Task: estimate the r2SCAN+D3(BJ) result for TaSe2 [R-3m].
Answer: lowest zone-center optical phonon frequency (negative if imaginary) 148.3 cm⁻¹

Task: estimate the PET-MAD-S 1.6 (machine-learned potential) result for trigonal Ti5 W4 [P-3m1].
Answer: lowest zone-center optical phonon frequency (negative if imaginary) 47.54 cm⁻¹

Q: What does vdW-DF3-opt2 give for ZrTaSeTe3 [P3m1] (+0.5% biaxial strain in the (0001) plane)?
A: The V/N is 27.1 Å3/atom.

Q: What does PET-OMat-S (machine-learned potential) give for tetragonal Al2 Cu1 Ni1 [P4/mmm]?
A: The lowest zone-center optical phonon frequency (negative if imaginary) is 89.45 cm⁻¹.